Computed values

compound	space group	system	functional	remark	result
trigonal AlCu$_{2}$GaO$_{4}$ (10$\bar{1}$0)	No. 164	12.6 Å thick	HSE03	-	theoretical smallest direct gap 2.717 eV
BaClH	-	slab cut parallel to the (100) plane, ~9 Å thick, outermost Ba replaced by Pb	r²SCAN	-	ionization energy 5.14 eV
Ge4SSeTe2	Pm	neutral Te-on-Se antisite, 32-atom cell	rVV10	-	mean outward shift of the defect site's first shell of neighbours 0.147 Å; largest shift of a host atom 0.168 Å
hexagonal C$_{2}$HfSi	No. 186	-	PET-MAD-S 1.6 (machine-learned potential)	-	energy of formation -0.14 eV/atom
cubic BiK$_{3}$O$_{3}$	No. 198	Pb$_{\mathrm{Bi}}$ center, 1 of 4 replaced	HSE06@PBE	-	theoretical widest gap near the Fermi level 2.661 eV; theoretical gap between filled and empty levels 1.401 eV; net spin moment of the cell 1 μB; largest spin moment on one atom 0.135 μB
monoclinic ordered W$_{0.5}$Mo$_{0.5}$Se$_{2}$	No. 12	Bi$_{\mathrm{Mo}}$ center, 1 of 4 replaced	HSE06	-	largest spin moment on one atom 0.480 μB
GeSiO4	C2221	(110) surface, 5.0 Å film	HSE06@PBE	-	electron affinity 3.75 eV
monoclinic PbSnTe$_{4}$Tl$_{2}$ (100)	No. 12	22.2 Å thick	PBEsol	-	surface energy 0.31 J/m2
TiGe2O6	C2	(001) surface, 5.8 Å film	PBEsol	-	surface energy 1.47 J/m2
orthorhombic O$_{5}$Ta$_{2}$	No. 65	N$_{\mathrm{O}}$ center (site 2 of 3), 10% N substitution	PBE	-	net spin moment of the cell 0.924 μB; largest spin moment on one atom 0.428 μB
Ge-I	-	Si$_{\mathrm{Ge}}$ center, 1 of 32 replaced	PBEsol	-	density of states within about 0.4 eV of the Fermi level 0.036 states/eV per atom
trigonal BaMg$_{2}$P$_{2}$	No. 164	-	PBE0@PBE	-	theoretical smallest direct gap 3.204 eV
monoclinic AlAs$_{3}$GaIn	No. 6	-	PET-OMat-S+D3(BJ) (machine-learned potential)	-	energy of formation -0.27 eV/atom
Nb$_{3}$S$_{3}$SeTe$_{2}$	-	2D form	r²SCAN	doubtful: the cell and its end members may not have kept one structure	energy of mixing from NbSSe and NbSTe as such sheets -2.381 meV/atom
monoclinic AlAu (010)	No. 11	5.2 Å thick	PBEsol	doubtful: it includes the strain energy of another functional's geometry	surface energy 1.16 J/m2
tetragonal CNV$_{2}$ (110)	No. 123	4.1 Å thick	PBE	-	density of states within about 0.2 eV of the Fermi level 1.022 states/eV per atom